Simulation summary

* La2O8ScY (space group Cm): HSE average distance between Y and its 8 nearest neighbours 2.390 angstrom, average distance between Sc and its 8 nearest neighbours 2.340 angstrom